First-principles data

Se substituting for Br (13-fold site) in Pb2CO3Br2 (space group P4/mbm) (1 in 8) was studied in SCAN (remark: doubtful), where its net spin moment of the cell equals 1 μB.
Substitutional B on the Si site (BSi) in SnTiSi₂O₈ (space group Immm) (1 in 6) was studied in DFT (LDA), where its net spin moment of the cell equals 0.996 μB and its largest spin moment on one atom equals 0.512 μB.
Within DFT-PBEsol, N substituting for O (6-fold site) in tetragonal SrHfO3 (space group I4/mcm) (1 in 18) is found to have a net spin moment of the cell of 1 μB and a largest spin moment on one atom of 0.465 μB.
Within DFT-PBE, substitutional Sn on the Al site (SnAl) in calcite-type AlBO₃ (space group R3̄c) (1 in 8) is found to have a net spin moment of the cell of 0.998 μB and a largest spin moment on one atom of 0.430 μB.
Within DFT (LDA), neutral antisite Os on the S sublattice (OsS) in pyrite-type OsS₂ (space group Pa3̄) (24-atom cell) is found to have a net spin moment of the cell of 0.002 μB and a largest spin moment on one atom of 0.000 μB.
Within SCAN, the neutral H interstitial (Hᵢ) in CrF₃ (space group R3̄c) (32-atom cell) is found to have a net spin moment of the cell of 25 μB and a largest spin moment on one atom of 3.043 μB.
The neutral F interstitial (Fᵢ) in CdLi₄Na₂Cl₈ (space group I4/mmm) (30-atom cell) was studied in PBE+D3 (remark: doubtful), where its net spin moment of the cell equals 0.333 μB and its largest spin moment on one atom equals 0.154 μB.
Within DFT (LDA), substitutional In on the Ge site (InGe) (4-fold site) in spinel Ge₃N₄ (1 in 12) (remark: doubtful: the moment doesn't fit the electron count, so bands are partly filled on this k-mesh) is found to have a net spin moment of the cell of 0.768 μB and a largest spin moment on one atom of 0.107 μB.
Si substituting for Al in CoNi3Al4 (space group Im-3m) (1 in 16) was studied in DFT-PBEsol (remark: doubtful), where its net spin moment of the cell equals 2.119 μB.
A neutral O monovacancy (VO) (site 1 of 6) in monoclinic WO₃ (space group P2₁/c) (32-atom cell) was studied in DFT-PBE (remark: doubtful), where its net spin moment of the cell equals 0.432 μB and its largest spin moment on one atom equals 0.108 μB.
Within DFT-PBEsol, substitutional Bi on the Cd site (BiCd) in CdCs₄AsP (space group R3m) (1 in 4) is found to have a net spin moment of the cell of 1 μB and a largest spin moment on one atom of 0.108 μB.
Within DFT (LDA), substitutional Hg on the In site (HgIn) (site 1 of 2) in ordered In₀.₅Ga₀.₅P (space group R3m) (1 in 8) (remark: doubtful) is found to have a net spin moment of the cell of 0.000 μB and a largest spin moment on one atom of 0.000 μB.
Within vdW-DF-C09, a neutral Zn monovacancy (VZn) (site 3 of 3) in Zn₃HgMgS₅ (space group Cm) (30-atom cell) (remark: doubtful: the moment doesn't fit the electron count, so bands are partly filled on this k-mesh) is found to have a net spin moment of the cell of 0.990 μB and a largest spin moment on one atom of 0.284 μB.
Within DFT (LDA), a neutral Ga monovacancy (VGa) in a sheet of GaS (36-atom cell) (remark: doubtful) is found to have a net spin moment of the cell of 1 μB.
Substitutional Ta on the Mo site (TaMo) (next to 6 S) in CrMo₃S₄Se₄ (space group P3m1) (1 in 9) was studied in r2SCAN+rVV10 (remark: doubtful: the moment doesn't fit the electron count, so bands are partly filled on this k-mesh), where its net spin moment of the cell equals 5.984 μB and its largest spin moment on one atom equals 2.175 μB.
Substitutional H on the O site (HO) in alpha-Al₂O₃ (space group R3̄c) (1 in 24) was studied in DFT-PBE, where its net spin moment of the cell equals 1 μB and its largest spin moment on one atom equals 0.089 μB.
Within revTPSS, a neutral O monovacancy (VO) (next to 2 Ta) in TaYO₄ (space group I4̄m2) (30-atom cell) (remark: doubtful) is found to have a net spin moment of the cell of 0.111 μB and a largest spin moment on one atom of 0.014 μB.
Within DFT-PBEsol, substitutional Bi on the Se site (BiSe) in wurtzite ZnSe (space group P6₃mc) (under +0.75% of biaxial strain in the (0001) plane, 1 in 18) (remark: doubtful: the moment doesn't fit the electron count, so bands are partly filled on this k-mesh) is found to have a net spin moment of the cell of 0.771 μB and a largest spin moment on one atom of 0.189 μB.
As substituting for Se (site 3 of 5) in WMo3S3Se5 (space group P3m1) (20% As) was studied in DFT-PBE (remark: doubtful), where its net spin moment of the cell equals 0.432 μB and its largest spin moment on one atom equals 0.260 μB.
Substitutional Hg on the Cu site (HgCu) in cuprite (Cu₂O) (1 in 16) was studied in hybrid DFT (HSE06) (remark: doubtful), where its net spin moment of the cell equals 0.000 μB and its largest spin moment on one atom equals 0.000 μB.
Within PW91, a neutral Ti monovacancy (VTi) (site 1 of 3) in Ti₃SrBa₂O₉ (space group P4mm) (30-atom cell) (remark: doubtful: the moment doesn't fit the electron count, so bands are partly filled on this k-mesh) is found to have a net spin moment of the cell of 3.86 μB and a largest spin moment on one atom of 0.544 μB.
Within DFT-PBE, a neutral Cs interstitial in Cs6CdZnBr10 (space group I-42m) (36-atom cell) is found to have a net spin moment of the cell of 0.989 μB and a largest spin moment on one atom of 0.250 μB.
Substitutional Au on the Ru site (AuRu) in Al₂Ru (space group I4/mmm) (1 in 9) was studied in r2SCAN+rVV10 (remark: doubtful: the moment doesn't fit the electron count, so bands are partly filled on this k-mesh), where its net spin moment of the cell equals 0.787 μB and its largest spin moment on one atom equals 0.170 μB.
Within DFT (LDA), substitutional Sb on the Mo site (SbMo) (site 2 of 2) in ordered W₀.₂₅Mo₀.₇₅S₂ (space group P6̄m2) (1 in 12) is found to have a net spin moment of the cell of 0.931 μB and a largest spin moment on one atom of 0.191 μB.
A neutral Ge vacancy (site 1 of 2) in SiGe5N8 (space group I-4) (28-atom cell) was studied in PBE+D3, where its net spin moment of the cell equals 4 μB and its largest spin moment on one atom equals 0.705 μB.
Within DFT-PBE, substitutional Rh on the Fe site (RhFe) in FeCo (space group R3̄m) (1 in 16) (remark: doubtful) is found to have a net spin moment of the cell of 64.97 μB.
Within DFT-PBE, a neutral Ga monovacancy (VGa) (next to 4 P) in ordered GaP₀.₄As₀.₆ (space group I4̄m2) (30-atom cell) is found to have a net spin moment of the cell of 0.920 μB and a largest spin moment on one atom of 0.084 μB.
Sb substituting for Se in MoSSe (space group P-6m2) (under +2% of biaxial strain in the (0001) plane, 1 in 8) was studied in DFT (LDA) (remark: doubtful: the moment doesn't fit the electron count, so bands are partly filled on this k-mesh), where its net spin moment of the cell equals 0.686 μB and its largest spin moment on one atom equals 0.073 μB.
A neutral N vacancy (site 4 of 6) in InAlN2 (space group P3m1) (36-atom cell) was studied in DFT-PBE, where its net spin moment of the cell equals 1 μB and its largest spin moment on one atom equals 0.134 μB.
A neutral Al vacancy in In2AlSbAs2 (space group I-4m2) (under -3% of biaxial strain in the (001) plane (on the ordered crystal's own axes), 30-atom cell) was studied in DFT-PBEsol (remark: doubtful), where its net spin moment of the cell equals 0.005 μB and its largest spin moment on one atom equals 0.001 μB.
Within PBE+D3(BJ), substitutional Al on the Ge site (AlGe) in a sheet of ordered Sn₀.₅Ge₀.₅S₂ (25% Al) (remark: doubtful) is found to have a net spin moment of the cell of 0.412 μB and a largest spin moment on one atom of 0.034 μB.
Within DFT (LDA), substitutional N on the O site (N_O) (1-fold site) in alpha-V₂O₅ (5% N) is found to have a net spin moment of the cell of 1 μB and a largest spin moment on one atom of 0.744 μB.